DFT results

Crystal & Space group & System & Method & Remark & Surface energy σ [J/m2] \\
\hline
(100)-oriented marcasite-type RuN2 surface & - & 8.1 Å thick film & hybrid DFT (HSE06) & doubtful: it includes the strain energy of another functional's geometry & 2.63 \\
BiIn3S6 & P21/m & (010) surface, 3.9 Å film & hybrid DFT (HSE06) & doubtful: it includes the strain energy of another functional's geometry & 0.22 \\
(010)-oriented Ca3Ga4Al2 surface & C2/m & 4.4 Å thick film & r2SCAN+SOC & doubtful: it includes the strain energy of another functional's geometry & 0.96 \\
(010)-oriented SrGaBi surface & Pnma & 9.7 Å thick film & MACE-MPA-0 (machine-learned potential) & - & 0.57 \\
(10-10)-oriented Rh2NiZn3 surface & P-3m1 & 10.8 Å thick film & r2SCAN+rVV10 & - & 2.44 \\
(0001)-oriented Mg2YAs2 surface & P-3m1 & 13.7 Å thick film & DFT (PBEsol) & - & 0.72 \\
IrB & Cmcm & (100) surface, 10.1 Å film & r2SCAN+SOC & - & 2.52 \\
Cu2FeAlO4 & P-3m1 & (10-10) surface, 4.9 Å film & r2SCAN+rVV10 & doubtful: it includes the strain energy of another functional's geometry & 1.05 \\
VFe2Pt2 & C2/m & (110) surface, 9.5 Å film & DFT (r2SCAN) & doubtful: it includes the strain energy of another functional's geometry & 2.50 \\
CaAg2TeSe4 & Imma & (110) surface, 8.5 Å film & hybrid DFT (HSE06) & doubtful: it includes the strain energy of another functional's geometry & 0.17 \\
(100)-oriented Zr6AuAg surface & I4/mmm & 4.5 Å thick film & DFT (r2SCAN) & - & 1.57 \\
(11-20)-oriented YAgSe2 surface & P-3m1 & 4.0 Å thick film & optB88-vdW & doubtful: it includes the strain energy of another functional's geometry & 0.57 \\
LaCrS3 & Pnma & (001) surface, 19.4 Å film & PBEsol+U & doubtful: it includes the strain energy of another functional's geometry & 0.83 \\
(001)-oriented TiVO4 surface & P21/m & 17.9 Å thick film & SevenNet-l3i5 (machine-learned potential) & - & 0.75 \\
(010)-oriented FrZnI3 surface & Cmc21 & 14.7 Å thick film & PET-MAD-S 1.6 (machine-learned potential) & - & 0.10 \\
(111)-oriented Y6In2N surface & Fm-3m & 16.6 Å thick film & PET-OMat-S (machine-learned potential) & - & 0.88 \\
(311)-oriented VCo3 surface & Pm-3m & 4.2 Å thick film & MEAM (force field) & - & 2.32 \\
(001)-oriented MgPd2As surface & Pnma & 5.6 Å thick film & PET-MAD-S 1.6 (machine-learned potential) & - & 1.05 \\
(100)-oriented SrAgTeF surface & P4/nmm & 4.3 Å thick film & PET-MAD-S 1.6+D3(BJ) (machine-learned potential) & - & 0.67 \\
(101)-oriented Sc5CuZn4 surface & P4/mmm & 9.6 Å thick film & DFT-LDA & doubtful: it includes the strain energy of another functional's geometry & 1.76 \\
Sc2W2C3 & C2/m & (001) surface, 10.3 Å film & DFT (r2SCAN) & - & 2.29 \\
Hf3RhS6 & R-3 & (11-20) surface, 6.1 Å film & hybrid DFT (HSE06) & doubtful: it includes the strain energy of another functional's geometry & 0.58 \\
Ru2PtNiAl4 & P4mm & (110) surface, 8.5 Å film & DFT (PBEsol) & - & 2.01 \\
Ag2GeS2Se & Cmc21 & (110) surface, 6.0 Å film & HSE12s & doubtful: it includes the strain energy of another functional's geometry & 0.29 \\